Simulation summary

Compound	System	Method	Remark	ΔE(9→3) between dimer rows, negative when favorable [eV]
clean Si(001)-2×1, with its top layer of As	neutral N atom on Si's site, 2.36 nm² cell	r²SCAN+rVV10	this method missed its lab check; includes a rearrangement of the surface; the dopant has lost some of that site's bonds	0.29